Computed values

According to transition-state theory on r2SCAN+rVV10, the reaction [C4H12NSi]* + Mo(cht)(CO)3 → [C4H12NSi]Mo(cht)(CO)2* + CO (Mo(cht)(CO)3 = tricarbonyl(cycloheptatriene)molybdenum) at a full inhibitor layer of bis(dimethylamino)dimethylsilane (bound by SiMe2(NMe2)2 + H* → SiC4H12N* + C2H7N; 2.1 per nm²) on amorphous SiO2 with 4.1 OH per nm² (1.45 nm² cell, gas at 10 Pa) (remark: not checked against measurements; from a constrained structure, not a true saddle; one patch of a glass that a learned potential made; the reference layer relaxed to a lower form; the slab has a lower form; with estimated vibrations) has an Arrhenius activation energy of the reaction from the adsorbed state at 250 °C of 1.50 eV, a log10 of the prefactor of the reaction from the adsorbed state in s⁻¹ at 250 °C of 12.6, a log10(k/s⁻¹) from the adsorbed state at 250 °C of -1.8, a log10 of the back-reaction rate constant in s⁻¹ at 250 °C of 10.2 and a log10 of the reaction probability per impingement at T = 250 °C of -12.8.

At the transition-state theory on rev-vdW-DF2//r2SCAN+rVV10 level, the reaction O-H* + MoCl5 → O-MoCl4* + HCl at a full inhibitor layer of benzotriazole (bound by benzotriazole + OH* → C6H4N3* + H2O; 3.6 per nm²), less one molecule per cell, on amorphous Al₂O₃ with 7.2×10¹⁴ OH/cm² (A = 1.11 nm², P = 10 Pa) (remark: not checked against measurements; from a constrained structure, not a true saddle; one patch of a glass that a learned potential made; the slab has a lower form; the true top may be higher; with estimated vibrations) shows an Arrhenius activation energy of the reaction from the adsorbed state at 400 °C of 1.15 eV, a log10(k/s⁻¹) from the adsorbed state at 400 °C of 4.0 and a log10 of the reaction probability per impingement at T = 400 °C of -5.2.